Calculated properties

formula; space group; theory; magnetic moment [μ_B/atom]
SrIrGe2; Cmcm; r2SCAN; 0.00
ScNb3WSe8; P63/mmc; r2SCAN; 0.00
SrRh4P3; P4/mmm; r2SCAN; 0.00
InHCl2; Immm; r2SCAN; 0.00
CaMg5Pd2; Amm2; r2SCAN; 0.00
TlSeH; I4/m; r2SCAN; 0.00
Li3Y(BO3)2; P21/c; r2SCAN; 0.00
LiTaN2; I41/amd; r2SCAN+rVV10; 0.00